Computed values

## MgC2 (C2/m)
AFQMC results
energy of cohesion: 5.258 eV per atom

## NSi (Pnnm, No. 58)
AFQMC results
energy of cohesion: 5.778 eV per atom